First-principles data

DFT (r2SCAN) gives WK₅O₆ (#12) an occupation n_3p per K atom of 5.9, an occupied K 3p band centre relative to E_F of -12.34 eV, an occupation n_5d per W atom of 3.0, an occupied W 5d band centre relative to E_F of -3.60 eV, an occupation n_2p per O atom of 5.0 and an occupied O 2p band centre relative to E_F of -1.65 eV.
DFT (r2SCAN) predicts that InPd₂La (#51) has an occupation n_5d per La atom of 2.0, an occupied La 5d band centre relative to E_F of -2.80 eV, an occupation n_4f per La atom of 0.2, an occupied La 4f band centre relative to E_F of -2.24 eV, an occupation n_4d per Pd atom of 9.3 and an occupied Pd 4d band centre relative to E_F of -3.25 eV.
DFT (r2SCAN) predicts that ZnLuRbO₃ (#63) has an occupation n_4p per Rb atom of 6.0, a centroid of the occupied Rb 4p PDOS (E_VBM = 0) of -9.97 eV, an occupation n_5d per Lu atom of 1.3, a centroid of the occupied Lu 5d PDOS (E_VBM = 0) of -2.75 eV, an occupation n_4f per Lu atom of 14 and a centroid of the occupied Lu 4f PDOS (E_VBM = 0) of -1.92 eV.
DFT (r2SCAN) predicts that Zn₅Pd₂Ni (#139) has an occupation n_3d per Ni atom of 9.1, an occupied Ni 3d band centre relative to E_F of -1.64 eV, an occupation n_4d per Pd atom of 9.6, an occupied Pd 4d band centre relative to E_F of -3.36 eV, an occupation n_3d per Zn atom of 10 and an occupied Zn 3d band centre relative to E_F of -7.67 eV.
DFT (r2SCAN) predicts that Y3TcO7 (C2221) has an occupation n_4d per Y atom of 1.1, a centroid of the occupied Y 4d PDOS (E_VBM = 0) of -3.59 eV, an occupation n_4d per Tc atom of 4.5, a centroid of the occupied Tc 4d PDOS (E_VBM = 0) of -4.27 eV, an occupation n_2p per O atom of 4.9 and a centroid of the occupied O 2p PDOS (E_VBM = 0) of -3.24 eV.
DFT (r2SCAN) predicts that FeMnLa₂Si₄ (#38) has an occupation n_3d per Fe atom of 6.8, an occupied Fe 3d band centre relative to E_F of -2.18 eV, an occupation n_3p per Si atom of 3.0 and an occupied Si 3p band centre relative to E_F of -3.35 eV.
DFT (r2SCAN) gives AmOF (#166) an occupation n_2p per F atom of 5.5 and a centroid of the occupied F 2p PDOS (E_VBM = 0) of -6.12 eV.
DFT (r2SCAN) predicts that Y4AlGe4 (C2/m) has an occupation n_4d per Y atom of 2.1, an occupied Y 4d band centre relative to E_F of -2.03 eV, an occupation n_3p per Al atom of 2.1, an occupied Al 3p band centre relative to E_F of -3.36 eV, an occupation n_4s per Ge atom of 1.3 and an occupied Ge 4s band centre relative to E_F of -8.73 eV.
DFT (r2SCAN) predicts that MnPd5In2 (Fmmm) has an occupation n_5p per In atom of 2.1 and an occupied In 5p band centre relative to E_F of -3.94 eV.
DFT (r2SCAN) predicts that Au₂Ag₅Pd₅ (#12) has an occupation n_4d per Pd atom of 9.5, an occupied Pd 4d band centre relative to E_F of -2.01 eV, an occupation n_4d per Ag atom of 9.8, an occupied Ag 4d band centre relative to E_F of -4.35 eV, an occupation n_5d per Au atom of 9.8 and an occupied Au 5d band centre relative to E_F of -4.09 eV.
DFT (r2SCAN) gives SnGa₉Mg₂ (#123) an occupation n_4s per Ga atom of 1.3, an occupied Ga 4s band centre relative to E_F of -5.45 eV, an occupation n_4p per Ga atom of 2.0, an occupied Ga 4p band centre relative to E_F of -4.02 eV, an occupation n_5s per Sn atom of 1.5 and an occupied Sn 5s band centre relative to E_F of -6.41 eV.
DFT (r2SCAN) predicts that Sc5Ni4In (P4/mmm) has an occupation n_3d per Sc atom of 1.9, an occupied Sc 3d band centre relative to E_F of -2.12 eV, an occupation n_3d per Ni atom of 8.9, an occupied Ni 3d band centre relative to E_F of -2.13 eV, an occupation n_5s per In atom of 1.2 and an occupied In 5s band centre relative to E_F of -5.80 eV.
DFT (r2SCAN) gives Ba₂Sb₂O₅ (#62) an occupation n_5p per Ba atom of 5.9, a centroid of the occupied Ba 5p PDOS (E_VBM = 0) of -10.87 eV, an occupation n_5s per Sb atom of 1.4, a centroid of the occupied Sb 5s PDOS (E_VBM = 0) of -6.10 eV, an occupation n_5p per Sb atom of 1.7 and a centroid of the occupied Sb 5p PDOS (E_VBM = 0) of -3.09 eV.
r2SCAN+rVV10 gives C₆H₈N₂O₃S (#14) an occupation n_2p per C atom of 2.8, a centroid of the occupied C 2p PDOS (E_VBM = 0) of -5.23 eV, an occupation n_1s per H atom of 0.5, a centroid of the occupied H 1s PDOS (E_VBM = 0) of -7.28 eV, an occupation n_2p per O atom of 4.9 and a centroid of the occupied O 2p PDOS (E_VBM = 0) of -3.80 eV.
DFT (r2SCAN) gives Bi2Cu5B4O14 (P-1) an occupation n_6s per Bi atom of 1.7, a centroid of the occupied Bi 6s PDOS (E_VBM = 0) of -9.10 eV, an occupation n_6p per Bi atom of 1.4, a centroid of the occupied Bi 6p PDOS (E_VBM = 0) of -4.09 eV, an occupation n_3d per Cu atom of 9.2 and a centroid of the occupied Cu 3d PDOS (E_VBM = 0) of -2.12 eV.
DFT (r2SCAN) predicts that Ga₄Sc₅ (#12) has an occupation n_3d per Sc atom of 1.8, an occupied Sc 3d band centre relative to E_F of -1.28 eV, an occupation n_4s per Ga atom of 1.2, an occupied Ga 4s band centre relative to E_F of -6.36 eV, an occupation n_4p per Ga atom of 2.7 and an occupied Ga 4p band centre relative to E_F of -2.05 eV.
r2SCAN+U gives CrTiP₃O₁₂ (#1) an occupation n_2p per O atom of 4.9 and a centroid of the occupied O 2p PDOS (E_VBM = 0) of -3.08 eV.
DFT (r2SCAN) predicts that In₂Au₈Cu (#71) has an occupation n_3d per Cu atom of 9.8, an occupied Cu 3d band centre relative to E_F of -2.31 eV, an occupation n_5d per Au atom of 9.7, an occupied Au 5d band centre relative to E_F of -4.64 eV, an occupation n_5s per In atom of 1.4 and an occupied In 5s band centre relative to E_F of -5.93 eV.
DFT (r2SCAN) gives In₆ZrHf₅ (#71) an occupation n_5d per Hf atom of 3.1, an occupied Hf 5d band centre relative to E_F of -1.77 eV, an occupation n_4d per Zr atom of 3.2, an occupied Zr 4d band centre relative to E_F of -1.63 eV, an occupation n_5s per In atom of 1.0 and an occupied In 5s band centre relative to E_F of -6.34 eV.
r2SCAN+rVV10 predicts that C₂₈H₄₀N₄O₄ (#2) has an occupation n_2p per N atom of 3.3 and a centroid of the occupied N 2p PDOS (E_VBM = 0) of -5.49 eV.
DFT (r2SCAN) predicts that Cu₂YSb₂ (#63) has an occupation n_4d per Y atom of 2.2, an occupied Y 4d band centre relative to E_F of -2.82 eV, an occupation n_3d per Cu atom of 9.8, an occupied Cu 3d band centre relative to E_F of -3.11 eV, an occupation n_5s per Sb atom of 1.6 and an occupied Sb 5s band centre relative to E_F of -9.77 eV.
r2SCAN+U gives Cr2AsO6 (P42/mnm) an occupation n_3d per Cr atom of 4.0, an occupied Cr 3d band centre relative to E_F of -3.06 eV, an occupation n_4s per As atom of 0.7, an occupied As 4s band centre relative to E_F of -10.65 eV, an occupation n_4p per As atom of 1.1 and an occupied As 4p band centre relative to E_F of -6.83 eV.
r2SCAN+rVV10 predicts that InCd₂RbBr₆ (#15) has an occupation n_5p per In atom of 0.9, an occupation n_4p per Br atom of 5.6 and a centroid of the occupied Br 4p PDOS (E_VBM = 0) of -2.46 eV.
DFT (r2SCAN) gives LiNaGeF₆ (#149) an occupation n_4s per Ge atom of 0.5, a centroid of the occupied Ge 4s PDOS (E_VBM = 0) of -6.08 eV, an occupation n_4p per Ge atom of 0.7, a centroid of the occupied Ge 4p PDOS (E_VBM = 0) of -3.39 eV, an occupation n_2p per F atom of 5.6 and a centroid of the occupied F 2p PDOS (E_VBM = 0) of -1.31 eV.
DFT (r2SCAN) predicts that Au₄Pd₂Pu (#139) has an occupation n_6d per Pu atom of 2.4, an occupied Pu 6d band centre relative to E_F of -3.85 eV, an occupation n_5f per Pu atom of 5.4, an occupied Pu 5f band centre relative to E_F of -1.20 eV, an occupation n_4d per Pd atom of 9.4 and an occupied Pd 4d band centre relative to E_F of -2.44 eV.
DFT (r2SCAN) predicts that Ga₄Pd₂Y₃ (#12) has an occupation n_4p per Ga atom of 2.3 and an occupied Ga 4p band centre relative to E_F of -2.49 eV.
DFT (r2SCAN) predicts that In₂Au₂Y (#59) has an occupation n_4d per Y atom of 2.1, an occupied Y 4d band centre relative to E_F of -2.93 eV, an occupation n_5d per Au atom of 9.6, an occupied Au 5d band centre relative to E_F of -5.21 eV, an occupation n_5s per In atom of 1.2 and an occupied In 5s band centre relative to E_F of -5.80 eV.
DFT (r2SCAN) gives NbK₃F₈ (#186) an occupation n_3p per K atom of 6.0, a centroid of the occupied K 3p PDOS (E_VBM = 0) of -10.70 eV, an occupation n_4d per Nb atom of 2.1, a centroid of the occupied Nb 4d PDOS (E_VBM = 0) of -5.42 eV, an occupation n_2p per F atom of 5.6 and a centroid of the occupied F 2p PDOS (E_VBM = 0) of -3.33 eV.
DFT (r2SCAN) predicts that VTaGeC (#187) has an occupation n_4p per Ge atom of 2.8, an occupied Ge 4p band centre relative to E_F of -3.69 eV, an occupation n_2p per C atom of 3.3 and an occupied C 2p band centre relative to E_F of -4.93 eV.
DFT (r2SCAN) predicts that Zr2Co3CuAl2 (P3m1) has an occupation n_3p per Al atom of 2.5 and an occupied Al 3p band centre relative to E_F of -2.86 eV.
DFT (r2SCAN) gives AlNa₂K₃F₉ (#164) an occupation n_3p per K atom of 6.0, an occupied K 3p band centre relative to E_F of -9.75 eV, an occupation n_3p per Al atom of 0.5, an occupied Al 3p band centre relative to E_F of -2.84 eV, an occupation n_2p per F atom of 5.7 and an occupied F 2p band centre relative to E_F of -1.43 eV.
DFT (r2SCAN) gives V4C2AsS (P-6m2) an occupation n_3d per V atom of 3.9, an occupied V 3d band centre relative to E_F of -3.13 eV, an occupation n_2p per C atom of 3.3, an occupied C 2p band centre relative to E_F of -4.70 eV, an occupation n_4s per As atom of 1.6 and an occupied As 4s band centre relative to E_F of -12.00 eV.